First-principles data

crystal, case, theory, remark, result
clean Ge(111)-(2×2) with adatoms, "neutral Al atom on Ge's site, in-plane supercell area 1.66 nm²", rev-vdW-DF2//r2SCAN+rVV10, r2SCAN+rVV10 missed its lab check; may include the trapping of the dopant's carrier, "segregation energy from the sixth atomic layer to an adatom site, negative if favourable -0.04 eV; E_seg (layer 6 → layer 1, site beneath an adatom), negative if favorable 0.10 eV; energy of segregation from the sixth to the first (top) atomic layer at a threefold site, negative when favourable 0.67 eV; total-energy difference E_2nd layer − E_6th layer 0.36 eV; ΔE_seg from layer 6 to layer 3, negative when the atom prefers layer 3 -0.09 eV"
clean Ge(111)-2×2 with adatoms, "neutral Sb atom on Ge's site, 1.66 nm² cell", rev-vdW-DF2//r2SCAN+rVV10, r2SCAN+rVV10 missed its lab check, "segregation energy from the sixth atomic layer to an adatom site, negative if favourable -0.97 eV; E_seg (layer 6 → layer 1, site beneath an adatom), negative if favorable -0.82 eV; energy of segregation from the sixth to the first (top) atomic layer at a threefold site, negative when favourable -0.96 eV; ΔE_seg from layer 6 to layer 3, negative when the atom prefers layer 3 -0.28 eV"